DFT results

NbW<sub>3</sub> in No. 65; DFT (PBE) (remark: doubtful: it includes the strain energy of another functional's geometry); formation energy: -0.03 eV/atom
Ga2TeSe in Cm, sheet, 1 layer; PET-OMat-S+D3(BJ) (machine-learned potential); formation energy: -0.35 eV/atom
zinc-blende copper(I) chloride; DFT-LDA (remark: doubtful: it includes the strain energy of another functional's geometry); formation energy: -0.54 eV/atom [measured: formation enthalpy -136 kJ/mol (298.16 K)]
potassium sodium niobate in No. 146; DFT (PBE); formation energy: -2.51 eV/atom
Ga<sub>2</sub>Al<sub>2</sub>Se<sub>3</sub>S in No. 156; PBE+D3(BJ); formation energy: -0.67 eV/atom
NaLiIn<sub>2</sub>Te<sub>4</sub> in No. 97; PET-MAD-S 1.6 (machine-learned potential); formation energy: -0.70 eV/atom
rock-salt thorium mononitride in No. 225; r2SCAN+rVV10 (remark: doubtful: it includes the strain energy of another functional's geometry); formation energy: -1.86 eV/atom [measured: formation enthalpy -90.6 kcal/mol (298 K, derived using literature Th3N4 formation enthalpy and assumed heat capacity change, N2 equilibrium pressure)]
Zn3STe2 in I-4m2; DFT (PBEsol) (remark: doubtful: it includes the strain energy of another functional's geometry); formation energy: -0.48 eV/atom
MoFeP in No. 62; MACE-MPA-0 (machine-learned potential); formation energy: -0.62 eV/atom
CdSn5O6 in Pm; SevenNet-0 (machine-learned potential) (remark: doubtful: it includes the strain energy of another functional's geometry); formation energy: -1.24 eV/atom
K2AgVS4 in Fddd; DFT (PBE); formation energy: -0.96 eV/atom
WZr3Se8 in Pmm2; rev-vdW-DF2; formation energy: -0.99 eV/atom
WSSe in Pm; PBE+D3(BJ); formation energy: -0.75 eV/atom
YLuGe2O7 in C2; DFT (PBEsol); formation energy: -2.69 eV/atom
1T-tantalum disulfide, nanosheet, 1 layer; rev-vdW-DF2; formation energy: -1.09 eV/atom
YFeNi<sub>4</sub> in No. 187; SevenNet-0 (machine-learned potential); formation energy: -0.27 eV/atom